Computed values

DFT-r2SCAN run on Co1 Ti5 [P63/mmc], (10-10) face, 4.7 Å thick finished: mean nearest-neighbour (NN) spacing = 2.446 Å, separation of the film's two opposite outermost atomic planes = 3.142 Å, minimum atomic pair distance r_min = 2.405 Å
rev-vdW-DF2 run on 1T-CrTe2 [P-3m1], sheet, 1 layer finished: mean nearest-neighbour (NN) spacing = 2.687 Å, separation of the outermost nuclei along the surface normal = 3.310 Å, lattice parameter a = 3.667 Å
DFT-r2SCAN run on Ag4 Au1 In1 [Cmmm], (100) face, 8.2 Å thick finished: mean nearest-neighbour (NN) spacing = 2.881 Å, separation of the film's two opposite outermost atomic planes = 6.533 Å, minimum atomic pair distance r_min = 2.834 Å
DFT-r2SCAN run on Al1 Ca1 Cu2 [R3m], (11-20) face, 10.4 Å thick finished: mean nearest-neighbour (NN) spacing = 2.552 Å, separation of the film's two opposite outermost atomic planes = 8.431 Å, minimum atomic pair distance r_min = 2.378 Å
DFT-r2SCAN run on Pd3 Rh1 Sc4 [P4/mmm], (110) face, 4.5 Å thick finished: mean nearest-neighbour (NN) spacing = 2.647 Å, separation of the film's two opposite outermost atomic planes = 2.362 Å, minimum atomic pair distance r_min = 2.606 Å
DFT-PBEsol run on Al1 Co3 Pt2, (110)-oriented slab, film thickness ca. 8 Å, Miller indices {110} in the underlying tetragonal lattice, Ti substitution at the outermost Al positions finished: mean nearest-neighbour (NN) spacing = 2.443 Å, separation of the outermost nuclei along the surface normal = 6.285 Å, substituent–host nearest-neighbor distance in the film = 2.446 Å
DFT-PBEsol run on In2 Mg1 Sr3, (110)-oriented slab, around 9 angstroms thick, outermost indium swapped out for tin finished: mean nearest-neighbour (NN) spacing = 3.417 Å, separation of the outermost nuclei along the surface normal = 5.855 Å, substituent–host nearest-neighbor distance in the film = 3.362 Å
DFT-r2SCAN run on hcp silver [P63/mmc], (10-11) face, 8.8 Å thick finished: mean nearest-neighbour (NN) spacing = 2.864 Å, separation of the film's two opposite outermost atomic planes = 6.893 Å, minimum atomic pair distance r_min = 2.851 Å